Sc/W co-substituted Pca2₁ HfO2 (Sc on 6.25% of cation sites, W on 3.12% of cation sites), fully relaxed, one Hf29Sc2WO64 special quasirandom structure (SQS), single-domain, x_1 along the long axis and x_3 along P, with P referenced to fluorite / r2SCAN+rVV10 (remark: not checked against measurements) / elastic constant C11: 389 GPa / elastic constant C22: 407 GPa / elastic constant C33: 398 GPa / elastic constant C23: 130 GPa / elastic constant C13: 111 GPa / elastic constant C12: 148 GPa
Hf0.75Zr0.25O2 in the polar orthorhombic phase (space group Pca2_1, No. 29) with uncompensated V_O on 6.25% of O sites, fully relaxed, one Hf24Zr8O60 special quasirandom structure (SQS), single-domain, x_1 along the long axis and x_3 along P, with P referenced to fluorite / DFT (PBEsol) (remark: not checked against measurements) / elastic constant C11: 367 GPa / elastic constant C22: 365 GPa / elastic constant C33: 329 GPa / elastic constant C23: 119 GPa / elastic constant C13: 115 GPa / elastic constant C12: 149 GPa
HfO2 (polar orthorhombic, Pca2_1) co-doped with Y on 3.12% and Gd on 3.12% of cation sites, with charge-compensating vacancies on 1.56% of the O sublattice, fully relaxed, one Hf30YGdO63 special quasirandom structure (SQS), single-domain, x_1 along the long axis and x_3 along P, with P referenced to fluorite / DFT (r2SCAN) (remark: not checked against measurements) / elastic constant C11: 364 GPa / elastic constant C22: 393 GPa / elastic constant C33: 391 GPa / elastic constant C23: 127 GPa / elastic constant C13: 109 GPa / elastic constant C12: 141 GPa
wurtzite-type AlN with magnesium substituted on 8.33% and zirconium on 8.33% of the cation sites, (0001) film, +2% biaxial strain, one Al40Mg4Zr4N48 SQS, single-domain / DFT (LDA) (remark: not checked against measurements) / elastic constant C11: 319 GPa / elastic constant C12: 124 GPa / elastic constant C13: 120 GPa / elastic constant C33: 228 GPa / elastic constant C44: 113 GPa
Ge-substituted wurtzite AlN (cation-site fraction 6.25%) with compensating cation vacancies (cation-site fraction 2.08%), no applied stress, one SQS realization with cell contents Al44Ge3N48, uniformly poled (one domain) / r2SCAN+rVV10 (remark: not checked against measurements) / elastic constant C11: 388 GPa / elastic constant C12: 133 GPa / elastic constant C13: 104 GPa / elastic constant C33: 367 GPa / elastic constant C44: 117 GPa
wurtzite ZnO with Ca on 25% of the cation sites, (0001) film at +1% biaxial strain, one quasi-random Zn36Ca12O48 cell, single domain / DFT (PBEsol) (remark: not checked against measurements) / elastic constant C11: 167 GPa / elastic constant C12: 107 GPa / elastic constant C13: 94 GPa / elastic constant C33: 125 GPa / elastic constant C44: 36 GPa
polar orthorhombic (Pca21) ZrO2 with Mg on 9.38% of the cation sites and compensating vacancies on 4.69% of the O sites, stress-free, one quasi-random Zr29Mg3O61 cell, single domain, axis 1 the long one and 3 along the polarization as counted from fluorite / r2SCAN+rVV10 (remark: not checked against measurements; a more distorted form of the stress-free polar phase is lower) / elastic constant C11: 307 GPa / elastic constant C22: 370 GPa / elastic constant C33: 356 GPa / elastic constant C23: 121 GPa / elastic constant C13: 90 GPa / elastic constant C12: 124 GPa
wurtzite Al0.83Sc0.17N with 2.08% In on the cation sublattice, no applied stress, one SQS realization with cell contents Al39Sc8InN48, uniformly poled (one domain) / DFT (LDA) (remark: not checked against measurements) / elastic constant C11: 340 GPa / elastic constant C12: 149 GPa / elastic constant C13: 131 GPa / elastic constant C33: 274 GPa / elastic constant C44: 102 GPa
wurtzite-type AlN with calcium substituted on 33.3% and vanadium on 16.7% of the cation sites, no applied stress, one SQS realization with cell contents Al24Ca16V8N48, uniformly poled (one domain) / DFT (PBEsol) (remark: not checked against measurements) / elastic constant C11: 162 GPa / elastic constant C12: 70 GPa / elastic constant C13: 85 GPa / elastic constant C33: 175 GPa / elastic constant C44: 37 GPa
wurtzite GaN with 33.3% Y on the cation sublattice, no applied stress, one SQS realization with cell contents Ga32Y16N48, uniformly poled (one domain) / DFT (PBEsol) (remark: not checked against measurements) / elastic constant C11: 226 GPa / elastic constant C12: 123 GPa / elastic constant C13: 114 GPa / elastic constant C33: 202 GPa / elastic constant C44: 59 GPa
wurtzite-type AlN with zinc substituted on 16.7% and hafnium on 16.7% of the cation sites, (0001) film, -1% biaxial strain, one Al32Zn8Hf8N48 SQS, single-domain / DFT (r2SCAN) (remark: not checked against measurements) / elastic constant C11: 330 GPa / elastic constant C12: 149 GPa / elastic constant C13: 123 GPa / elastic constant C33: 289 GPa / elastic constant C44: 90 GPa
wurtzite Al0.75Sc0.25N with substitutional Hf (8.33% of cations) and substitutional C (8.33% of anions), no applied stress, one SQS realization with cell contents Al32Sc12Hf4C4N44, uniformly poled (one domain) / r2SCAN+rVV10 (remark: not checked against measurements) / elastic constant C11: 310 GPa / elastic constant C12: 157 GPa / elastic constant C13: 130 GPa / elastic constant C33: 228 GPa / elastic constant C44: 108 GPa
beryllium-doped HfO2 in the polar Pca2_1 phase, Be on 3.12% of cation sites with compensating V_O on 1.56% of O sites, fully relaxed, one Hf31BeO63 special quasirandom structure (SQS), single-domain, x_1 along the long axis and x_3 along P, with P referenced to fluorite / DFT (PBEsol) (remark: not checked against measurements) / elastic constant C11: 360 GPa / elastic constant C22: 371 GPa / elastic constant C33: 360 GPa / elastic constant C23: 119 GPa / elastic constant C13: 111 GPa / elastic constant C12: 143 GPa
polar orthorhombic (Pca21) ZrO2 with Y on 3.12% of the cation sites and Nb on 3.12% of the cation sites, stress-free, one quasi-random Zr30YNbO64 cell, single domain, axis 1 the long one and 3 along the polarization as counted from fluorite / hybrid DFT (HSE06) (remark: not checked against measurements) / elastic constant C11: 334 GPa / elastic constant C22: 397 GPa / elastic constant C33: 390 GPa / elastic constant C23: 128 GPa / elastic constant C13: 95 GPa / elastic constant C12: 127 GPa
wurtzite Ga0.75Sc0.25N with 16.7% Gd on the cation sublattice, no applied stress, one SQS realization with cell contents Ga28Sc12Gd8N48, uniformly poled (one domain) / DFT (PBEsol) (remark: not checked against measurements) / elastic constant C11: 230 GPa / elastic constant C12: 130 GPa / elastic constant C13: 116 GPa / elastic constant C33: 183 GPa / elastic constant C44: 65 GPa
gadolinium-doped ZrO2 in the polar Pca2_1 phase, Gd on 6.25% of cation sites with compensating V_O on 1.56% of O sites, (001) film with ε_xx = ε_yy = -2% in the film plane, one quasirandom Zr30Gd2O63 supercell, monodomain, index 1 for the long axis, index 3 for the polarization direction relative to fluorite / DFT (r2SCAN) (remark: not checked against measurements) / elastic constant C11: 379 GPa / elastic constant C22: 392 GPa / elastic constant C33: 416 GPa / elastic constant C23: 153 GPa / elastic constant C13: 126 GPa / elastic constant C12: 189 GPa
polar orthorhombic (Pca21) Hf0.5Zr0.5O2 with W on 6.25% of the cation sites and compensating vacancies on 3.12% of the cation sites, stress-free, one quasi-random Zr15Hf14W2O64 cell, single domain, axis 1 the long one and 3 along the polarization as counted from fluorite / hybrid DFT (HSE06) (remark: not checked against measurements) / elastic constant C11: 264 GPa / elastic constant C22: 348 GPa / elastic constant C33: 346 GPa / elastic constant C23: 104 GPa / elastic constant C13: 64 GPa / elastic constant C12: 91 GPa
wurtzite Al0.75Sc0.25N with 8.33% B on the cation sublattice, (0001) film, +3% biaxial strain, one Al32Sc12B4N48 SQS, single-domain / DFT (r2SCAN) (remark: not checked against measurements) / elastic constant C11: 269 GPa / elastic constant C12: 112 GPa / elastic constant C13: 113 GPa / elastic constant C33: 180 GPa / elastic constant C44: 117 GPa
erbium-doped HfO2 in the polar Pca2_1 phase, Er on 6.25% of cation sites with compensating V_O on 1.56% of O sites, (111) film with ε_xx = ε_yy = +2% in the film plane, one quasirandom Hf30Er2O63 supercell, monodomain, index 1 for the long axis, index 3 for the polarization direction relative to fluorite / DFT (r2SCAN) (remark: not checked against measurements) / elastic constant C11: 260 GPa / elastic constant C22: 371 GPa / elastic constant C33: 373 GPa / elastic constant C23: 108 GPa / elastic constant C13: 63 GPa / elastic constant C12: 91 GPa
wurtzite-type AlN with calcium substituted on 25% and hafnium on 25% of the cation sites, no applied stress, one SQS realization with cell contents Al24Ca12Hf12N48, uniformly poled (one domain) / DFT (r2SCAN) (remark: not checked against measurements) / elastic constant C11: 230 GPa / elastic constant C12: 129 GPa / elastic constant C13: 108 GPa / elastic constant C33: 156 GPa / elastic constant C44: 77 GPa
6.25 cat% Al-doped polar orthorhombic HfO2 (Pca21) with charge-compensating vacancies on 1.56% of the oxygen sites and dopants sequentially filling neighboring cation layers perpendicular to the c axis, fully relaxed Hf30Al2O63 supercell, single-domain, x_1 along the long axis and x_3 along P, with P referenced to fluorite / DFT (LDA) (remark: not checked against measurements) / elastic constant C11: 384 GPa / elastic constant C22: 401 GPa / elastic constant C33: 404 GPa / elastic constant C23: 136 GPa / elastic constant C13: 120 GPa / elastic constant C12: 150 GPa
wurtzite ZnO, (0001) film at -1% biaxial strain, single domain / r2SCAN+rVV10 (remark: not checked against measurements) / elastic constant C11: 213 GPa / elastic constant C12: 138 GPa / elastic constant C13: 123 GPa / elastic constant C33: 244 GPa / elastic constant C44: 34 GPa
wurtzite-type GaN with magnesium substituted on 8.33% and zirconium on 8.33% of the cation sites, no applied stress, one SQS realization with cell contents Ga40Mg4Zr4N48, uniformly poled (one domain) / hybrid DFT (HSE06) (remark: not checked against measurements) / elastic constant C11: 324 GPa / elastic constant C12: 133 GPa / elastic constant C13: 105 GPa / elastic constant C33: 320 GPa / elastic constant C44: 88 GPa
calcium-doped Hf0.5Zr0.5O2 in the polar Pca2_1 phase, Ca on 6.25% of cation sites with compensating V_O on 3.12% of O sites, (111) film with ε_xx = ε_yy = -2% in the film plane, one quasirandom Hf15Zr15Ca2O62 supercell, monodomain, index 1 for the long axis, index 3 for the polarization direction relative to fluorite / DFT (r2SCAN) (remark: not checked against measurements) / elastic constant C11: 382 GPa / elastic constant C22: 379 GPa / elastic constant C33: 384 GPa / elastic constant C23: 131 GPa / elastic constant C13: 131 GPa / elastic constant C12: 162 GPa